BPSG oxide with atomic ratios B/Si = 3/14 and P/Si = 2/14 (simulation cell Si28B6P4O75), reaction B-O + H2O → B-OH + H-O of one molecule with one B-O bond, one typical site, bond length 1.38 Å, attacked B bound to 3 O, leaving O bound to 1 B and 1 P with a bond angle of 142°, in the transition state; r²SCAN+rVV10 (remark: the glass is a bond-switching model); QTAIM charge of the attacked B center 2.43 e; QTAIM charge of the leaving O atom -1.48 e; Bader charge on the O atom of the molecule -1.40 e; net Bader charge on the transferring H 0.65 e